Calculations on CaY3Ag4 (P4/mmm) with r²SCAN yield a colour CIELAB (L*) of 71, a colour CIELAB (a*) of 10, a colour CIELAB (b*) of 5 and a colour CIELAB (C*) of 11. Calculations on LaRu2P2 (I4/mmm) with r²SCAN yield a colour CIELAB (L*) of 72, a colour CIELAB (a*) of 0.00, a colour CIELAB (b*) of -3 and a colour CIELAB (C*) of 3. Calculations on tetragonal Ir2 Mg1 Sn1 (P4/mmm) with r²SCAN yield a colour CIELAB (L*) of 74, a colour CIELAB (a*) of 2, a colour CIELAB (b*) of 7 and a colour CIELAB (C*) of 7. Calculations on hexagonal As1 C2 Nb3 (P6$_3$/mmc) with r²SCAN yield a colour CIELAB (L*) of 84, a colour CIELAB (a*) of -2, a colour CIELAB (b*) of 8 and a colour CIELAB (C*) of 8. With r²SCAN, we obtain for Sr2Au3Zn (Fmmm) a colour CIELAB (L*) of 77, a colour CIELAB (a*) of -4, a colour CIELAB (b*) of 0.00 and a colour CIELAB (C*) of 4. Calculations on Sc4Ni2PdIn (R-3m) with r²SCAN yield a colour CIELAB (L*) of 71, a colour CIELAB (a*) of -4, a colour CIELAB (b*) of 0.00 and a colour CIELAB (C*) of 4. Calculations on tetragonal ordered LaMg$_{0.2}$Zn$_{0.8}$ (P4/mmm) with r²SCAN yield a colour CIELAB (L*) of 83, a colour CIELAB (a*) of -2, a colour CIELAB (b*) of 0.00 and a colour CIELAB (C*) of 2. With r²SCAN, we obtain for orthorhombic Al1 Sc6 Zn2 (Immm) a colour CIELAB (L*) of 79, a colour CIELAB (a*) of -1, a colour CIELAB (b*) of 4 and a colour CIELAB (C*) of 4. With r2SCAN+rVV10, we obtain for monoclinic Au2 Ca1 Sb2 (P2$_1$/m) a colour CIELAB (L*) of 77, a colour CIELAB (a*) of 0.00, a colour CIELAB (b*) of 0.00 and a colour CIELAB (C*) of 0.00. Calculations on orthorhombic Hf3 N1 Zr1 (Immm) with r²SCAN yield a colour CIELAB (L*) of 78, a colour CIELAB (a*) of 0.00, a colour CIELAB (b*) of 4 and a colour CIELAB (C*) of 4. With r²SCAN, we obtain for orthorhombic Ag2 In2 Mg5 (Cmce) a colour CIELAB (L*) of 94, a colour CIELAB (a*) of 0.00, a colour CIELAB (b*) of 0.00 and a colour CIELAB (C*) of 0.00. With r²SCAN, we obtain for orthorhombic ordered Hf$_{0.5}$Zr$_{0.5}$Si$_2$ (Amm2) a colour CIELAB (L*) of 78, a colour CIELAB (a*) of -1, a colour CIELAB (b*) of 1 and a colour CIELAB (C*) of 1. With r²SCAN, we obtain for rhombohedral Mo3 V2 (R$\bar{3}$m) a colour CIELAB (L*) of 82, a colour CIELAB (a*) of -1, a colour CIELAB (b*) of 2 and a colour CIELAB (C*) of 2. With r2SCAN+rVV10, we obtain for CaLaTeSe (R3m) a colour CIELAB (L*) of 44, a colour CIELAB (a*) of 5, a colour CIELAB (b*) of -10 and a colour CIELAB (C*) of 11. Calculations on rhombohedral Ag1 In3 S8 Sn2 (R3m) with r²SCAN yield a colour CIELAB (L*) of 58, a colour CIELAB (a*) of 2, a colour CIELAB (b*) of -4 and a colour CIELAB (C*) of 4. With r²SCAN, we obtain for hexagonal Al1 Pd2 Sr1 (P6$_3$/mmc) a colour CIELAB (L*) of 77, a colour CIELAB (a*) of 6, a colour CIELAB (b*) of 13 and a colour CIELAB (C*) of 14. Calculations on La4OsRhCl2 (P2/m) with r2SCAN+rVV10 yield a colour CIELAB (L*) of 66, a colour CIELAB (a*) of 0.00, a colour CIELAB (b*) of -3 and a colour CIELAB (C*) of 3. With r²SCAN, we obtain for monoclinic Li2 N5 Ta3 (C2/m) a colour CIELAB (L*) of 62, a colour CIELAB (a*) of 8, a colour CIELAB (b*) of 10 and a colour CIELAB (C*) of 13. Calculations on tetragonal Mn2 Pt1 Ti3 (P4/mmm) with r²SCAN yield a colour CIELAB (L*) of 81, a colour CIELAB (a*) of 0.00, a colour CIELAB (b*) of -1 and a colour CIELAB (C*) of 1. With r²SCAN, we obtain for Ti4IrPd (P4/mmm) a colour CIELAB (L*) of 82, a colour CIELAB (a*) of -2, a colour CIELAB (b*) of 3 and a colour CIELAB (C*) of 4. Calculations on T′-La2PdO4 (I4/mmm) with r²SCAN yield a colour CIELAB (L*) of 44, a colour CIELAB (a*) of -1, a colour CIELAB (b*) of -6 and a colour CIELAB (C*) of 6. With r²SCAN, we obtain for tetragonal Fe1 Ga2 Mn1 Pd4 (P4/mmm) a colour CIELAB (L*) of 74, a colour CIELAB (a*) of 5, a colour CIELAB (b*) of 6 and a colour CIELAB (C*) of 7. Calculations on hexagonal Nb4 S8 Sc1 (P6$_3$/mmc) with r²SCAN yield a colour CIELAB (L*) of 66, a colour CIELAB (a*) of 4, a colour CIELAB (b*) of -1 and a colour CIELAB (C*) of 4. Calculations on LaAuZn11 (C2/m) with r²SCAN yield a colour CIELAB (L*) of 87, a colour CIELAB (a*) of -2, a colour CIELAB (b*) of 0.00 and a colour CIELAB (C*) of 2. Calculations on hexagonal La3 Pd1 Pt2 Sn3 (P$\bar{6}$2m) with r²SCAN yield a colour CIELAB (L*) of 76, a colour CIELAB (a*) of 2, a colour CIELAB (b*) of 5 and a colour CIELAB (C*) of 6. Calculations on tetragonal Al1 Co1 Fe6 (P4/mmm) with r²SCAN yield a colour CIELAB (L*) of 79, a colour CIELAB (a*) of -1, a colour CIELAB (b*) of 2 and a colour CIELAB (C*) of 2. Calculations on tetragonal Co1 Hf1 O6 Sr2 (P4/mmm) with r2SCAN+U yield a colour CIELAB (L*) of 58, a colour CIELAB (a*) of -5, a colour CIELAB (b*) of 9 and a colour CIELAB (C*) of 11. Calculations on orthorhombic Ir1 Pd1 (Pmmn) with r²SCAN yield a colour CIELAB (L*) of 91, a colour CIELAB (a*) of 0.00, a colour CIELAB (b*) of 2 and a colour CIELAB (C*) of 2. With r²SCAN, we obtain for monoclinic Pd3 Rh1 Sn4 (Pm) a colour CIELAB (L*) of 79, a colour CIELAB (a*) of 0.00, a colour CIELAB (b*) of 3 and a colour CIELAB (C*) of 3. With r²SCAN, we obtain for monoclinic C4 Ir1 Sc3 (C2/m) a colour CIELAB (L*) of 71, a colour CIELAB (a*) of -2, a colour CIELAB (b*) of 0.00 and a colour CIELAB (C*) of 2. Calculations on hexagonal In3 Ir1 Mg2 (P6$_3$/mmc) with r²SCAN yield a colour CIELAB (L*) of 80, a colour CIELAB (a*) of -2, a colour CIELAB (b*) of -4 and a colour CIELAB (C*) of 4. With r²SCAN, we obtain for hexagonal ordered Zr$_2$Ga$_{0.5}$Al$_{0.5}$C (P$\bar{6}$m2) a colour CIELAB (L*) of 72, a colour CIELAB (a*) of 4, a colour CIELAB (b*) of -2 and a colour CIELAB (C*) of 5.